First-principles data

- CuAu-type BiNa(110) surface, 9.6 Å film: PET-MAD-S 1.6 (machine-learned potential) surface energy 0.25 J/m2
- PtPdSi2 (Pmc21): DFT-PBEsol (remark: doubtful: it includes the strain energy of another functional's geometry) energy of formation -0.68 eV/atom
- Al4Cd2OS7 (R3m): DFT-r2SCAN energy of formation -1.25 eV/atom
- Cl6CsNi2Rb (P-6m2): DFT-PBE largest spin moment on one atom 1.483 μB
- Si5Sn(010) surface (Imm2), 17.8 Å film, hydrogen-capped: PET-OMat-S (machine-learned potential) surface energy relative to the bulk and H2 molecules 0.092 J/m²
- wurtzite AlN (P63mc), C substituting for N, 4.17% C: DFT-r2SCAN net spin moment of the cell 1 μB, largest spin moment on one atom 0.367 μB
- CoTi (Pm-3m): DFT-PBEsol (remark: doubtful) density of states within about 0.2 eV of the Fermi level 1.364 states/eV per atom, mean Fermi velocity 3.241 10⁵ m/s
- MnFeIn4O8 (F-43m): DFT (LDA) (remark: not the ground state; doubtful: it includes the strain energy of another functional's geometry) energy of mixing from FeIn2O4 and MnIn2O4 in the Fd-3m structure 2.715 meV/atom
- In2SeS (R3m): r2SCAN+D3(BJ) mean electron mass 0.15 m_e
- Al2InP3, thin film exposing the (010) face, about 12 Å thick ({110} on the underlying cubic axes), with N for the outermost P: HSE06@PBE electron affinity 4.17 eV
- InP: DFT-PBE highest zone-centre vibration of the computed cell 307.8 cm⁻¹
- Cu3Au-type MnNi3: DFT-PBE density of states within about 0.2 eV of the Fermi level 1.012 states/eV per atom, mean Fermi velocity 2.639 10⁵ m/s, spin polarisation near the Fermi level 6.93 %, largest spin moment on one atom 3.148 μB; vs measured: ordered moment = 3.2 μB (for Mn, ordered alloy)